DFT results

r²SCAN+U run on CdZn8Fe3(PO4)8 in P-1 finished: calculated SOC-corrected band gap = 2.86 eV
HSEsol run on Mg24Zn7SnTe32 in P-43m finished: calculated SOC-corrected band gap = 1.52 eV, mass per unit volume = 4.22 g cm⁻³, decomposition energy (negative if stable) = 29 meV atom⁻¹
HSE run on Ca₇MgGe₁₆O₄₀ in P1, triclinic finished: calculated SOC-corrected band gap = 4.60 eV, mass per unit volume = 4.85 g cm⁻³, decomposition energy (negative if stable) = 17 meV atom⁻¹
HSE run on Y₁₆HfZr₁₅O₅₆ in R-3m, rhombohedral finished: calculated SOC-corrected band gap = 4.43 eV
r²SCANh run on Ba₇SrSn₁₂O₃₂ in Cm, monoclinic finished: calculated SOC-corrected band gap = 3.71 eV, mass per unit volume = 5.99 g cm⁻³, decomposition energy (negative if stable) = 52 meV atom⁻¹
r²SCANh run on Ag₈Zn₁₆B₈O₃₁Se in Cm, monoclinic finished: calculated SOC-corrected band gap = 1.46 eV, mass per unit volume = 6.31 g cm⁻³, decomposition energy (negative if stable) = 126 meV atom⁻¹
r²SCANh run on Ag₈Cd₄ZrSi₃S₁₆ in I-4m2, tetragonal finished: calculated SOC-corrected band gap = 2.00 eV, mass per unit volume = 4.55 g cm⁻³, decomposition energy (negative if stable) = 39 meV atom⁻¹
r²SCANh run on Cu₁₆Si₈OSe₁₆S₇ in Pm, monoclinic finished: calculated SOC-corrected band gap = 1.75 eV, mass per unit volume = 4.87 g cm⁻³, decomposition energy (negative if stable) = 54 meV atom⁻¹
r²SCANh run on LiCu₇Ga₈O₁₆ in C2/m, monoclinic finished: calculated SOC-corrected band gap = 2.29 eV, mass per unit volume = 6.07 g cm⁻³, decomposition energy (negative if stable) = 27 meV atom⁻¹
HSE run on Zn12HfTi23O60 in Cm finished: calculated SOC-corrected band gap = 4.47 eV
HSEsol run on Al₃₁BSb₁₆P₁₆ in C2, monoclinic finished: calculated SOC-corrected band gap = 1.56 eV, mass per unit volume = 3.60 g cm⁻³, decomposition energy (negative if stable) = 60 meV atom⁻¹
r²SCANh run on La24In7BO48 in Cm finished: calculated SOC-corrected band gap = 3.81 eV, mass per unit volume = 6.30 g cm⁻³, decomposition energy (negative if stable) = 49 meV atom⁻¹
HSE run on Al₈TiGe₇O₂₈ in P1, triclinic finished: calculated SOC-corrected band gap = 5.70 eV, mass per unit volume = 3.96 g cm⁻³, decomposition energy (negative if stable) = 20 meV atom⁻¹
HSE run on CaCd₁₁Zn₄Se₁₆ in I-42m, tetragonal finished: calculated SOC-corrected band gap = 1.70 eV
HSE run on Ga₈SbAs₇ in F-43m, cubic finished: calculated SOC-corrected band gap = 0.78 eV
B3LYP run on ScGa₃Al₈P₁₂ in P1, triclinic finished: calculated SOC-corrected band gap = 2.95 eV, mass per unit volume = 2.71 g cm⁻³, decomposition energy (negative if stable) = 55 meV atom⁻¹
r²SCANh run on Bi₁₁Sc₁₂O₄₄(PO₄) in C2, monoclinic finished: calculated SOC-corrected band gap = 2.38 eV, mass per unit volume = 6.80 g cm⁻³, decomposition energy (negative if stable) = 69 meV atom⁻¹
HSE06+D3 run on In7Sb24AsS48 in Cm finished: calculated SOC-corrected band gap = 1.67 eV, mass per unit volume = 4.55 g cm⁻³, decomposition energy (negative if stable) = 120 meV atom⁻¹
HSEsol run on Ba₁₆Hf₃ZrTi₁₂O₄₈ in I4mm, tetragonal finished: calculated SOC-corrected band gap = 3.61 eV, mass per unit volume = 6.73 g cm⁻³, decomposition energy (negative if stable) = 5 meV atom⁻¹
HSEsol run on PZT 20/80 (Pb₅ZrTi₄O₁₅) in Cmm2, orthorhombic finished: calculated SOC-corrected band gap = 3.06 eV, mass per unit volume = 8.05 g cm⁻³, decomposition energy (negative if stable) = 12 meV atom⁻¹
HSEsol run on PbMg₈Hg₁₆Cd₇S₃₂ in I-42m, tetragonal finished: calculated SOC-corrected band gap = 1.18 eV, mass per unit volume = 5.76 g cm⁻³, decomposition energy (negative if stable) = 31 meV atom⁻¹
r²SCANh run on YBi₁₇In₆O₃₆ in P1, triclinic finished: calculated SOC-corrected band gap = 3.10 eV, mass per unit volume = 8.31 g cm⁻³, decomposition energy (negative if stable) = 71 meV atom⁻¹
HSE run on Ba8SnW16O51(TeO3)7 in Cm finished: calculated SOC-corrected band gap = 3.89 eV
HSE run on Zr3TiGe4O12 in Pm finished: calculated SOC-corrected band gap = 3.74 eV
r²SCANh run on Zn12W11MoO48 in C2 finished: calculated SOC-corrected band gap = 4.02 eV, mass per unit volume = 7.78 g cm⁻³, decomposition energy (negative if stable) = 0 meV atom⁻¹
HSE run on La8GaAl7O24 in Pm-3m finished: calculated SOC-corrected band gap = 4.85 eV, mass per unit volume = 6.70 g cm⁻³, decomposition energy (negative if stable) = 13 meV atom⁻¹
HSEsol run on Hg3Cd8ZnS12 in P1 finished: calculated SOC-corrected band gap = 1.61 eV, mass per unit volume = 5.58 g cm⁻³, decomposition energy (negative if stable) = 6 meV atom⁻¹
r²SCANh run on Ag₄₀ZrSi₇O₃₂ in Cm, monoclinic finished: calculated SOC-corrected band gap = 1.52 eV, mass per unit volume = 7.45 g cm⁻³, decomposition energy (negative if stable) = 27 meV atom⁻¹
r²SCANh run on NaAg₇Hf₄(PO₄)₈ in P1, triclinic finished: calculated SOC-corrected band gap = 3.67 eV, mass per unit volume = 5.07 g cm⁻³, decomposition energy (negative if stable) = 42 meV atom⁻¹
HSEsol run on Mg₈Cd₈Te₈Se₇S in P1, triclinic finished: calculated SOC-corrected band gap = 1.46 eV, mass per unit volume = 4.71 g cm⁻³, decomposition energy (negative if stable) = 81 meV atom⁻¹
HSE run on SrPb₁₅Zr₁₆O₄₈ in Imm2, orthorhombic finished: calculated SOC-corrected band gap = 3.72 eV, mass per unit volume = 7.77 g cm⁻³, decomposition energy (negative if stable) = 45 meV atom⁻¹
HSE run on Pb₈In₁₅GaO₄₀ in Cm, monoclinic finished: calculated SOC-corrected band gap = 1.61 eV